We ran r2SCAN with a full core hole on an O atom (neighbours Zn at 1.95 Å (which has 3 O), Zn at 1.96 Å (4 O), Zn at 1.98 Å (5 O), Zn at 1.99 Å (4 O); 2.65 Å from the defect) at an O vacancy (charge 0; the missing O was bonded to 1 Ga and 3 Zn; nearest metals Zn at 1.4 Å, Ga at 1.7 Å, Zn at 1.9 Å, Zn at 2.4 Å and Zn at 3.4 Å) in amorphous oxide of Ga and Zn in the atomic ratio 1:2 (broadened by 1 eV, energy scale aligned to the experimental peak of ZnO) (remark: such values missed their lab check; a learned potential made the glass) and found that its oxygen K-edge photoabsorption onset (defined by σ reaching 0.25 Mb) is 531.95 eV, its center of mass of the O K-edge XAS spectrum between 528 and 548 eV is 538.81 eV, its oxygen K-edge absorption peak energy (1st of 3 peaks) is 534.5 eV, its absorption peak position E_peak at the O K edge (peak 2 of 3) is 537.6 eV and its O K-edge XANES peak position (peak 3 of 3) is 543.9 eV. When an O atom (neighbours Ga at 1.81 Å (which has 4 O), Zn at 1.93 Å (4 O), In at 2.04 Å (5 O)) in amorphous InGaZnO4 of low density (5.24 g/cm³) (defect-free, quenched sample 5, 1 eV broadening, energy scale calibrated to ZnO's measured peak) is calculated with r2SCAN with a full core hole (remark: such values missed their lab check; a learned potential made the glass), the oxygen K-edge photoabsorption onset (defined by σ reaching 0.25 Mb) is 532.25 eV, the center of mass of the O K-edge XAS spectrum between 528 and 548 eV is 538.76 eV, the oxygen K-edge absorption peak energy (1st of 3 peaks) is 534.3 eV, the absorption peak position E_peak at the O K edge (peak 2 of 3) is 537.5 eV and the O K-edge XANES peak position (peak 3 of 3) is 540.6 eV. When the mean spectrum of 8 random O atoms in amorphous oxide of In and Ga in the atomic ratio 2:1 (pristine, quenched model 2, 1 eV broadening, energies calibrated against the measured ZnO peak) is calculated with r2SCAN with half a core hole (remark: such values missed their lab check; a learned potential made the glass), the oxygen K-edge photoabsorption onset (defined by σ reaching 0.25 Mb) is 531.83 eV, the center of mass of the O K-edge XAS spectrum between 528 and 548 eV is 538.75 eV, the oxygen K-edge absorption peak energy (1st of 2 peaks) is 534.5 eV and the absorption peak position E_peak at the O K edge (peak 2 of 2) is 538.5 eV. We ran LAK with a full core hole on r2SCAN geometries on an O atom (neighbours Ga at 1.83 Å (which has 4 O), Ga at 1.93 Å (4 O), Ga at 2.11 Å (5 O); 1.51 Å from the defect) at an O vacancy (charge +2; the missing O was bonded to 3 Ga; nearest metals Ga at 1.9 Å, Ga at 1.9 Å, Ga at 2.1 Å, Ga at 3.2 Å and Zn at 3.5 Å) in amorphous oxide of Ga and Zn in the atomic ratio 2:1 (broadened by 1 eV, energy scale aligned to the experimental peak of ZnO) (remark: such values missed their lab check; a learned potential made the glass; includes a lasting rearrangement of the glass) and found that its oxygen K-edge photoabsorption onset (defined by σ reaching 0.25 Mb) is 532.42 eV, its center of mass of the O K-edge XAS spectrum between 528 and 548 eV is 538.30 eV, its oxygen K-edge absorption peak energy (1st of 2 peaks) is 534.0 eV and its absorption peak position E_peak at the O K edge (peak 2 of 2) is 540.1 eV.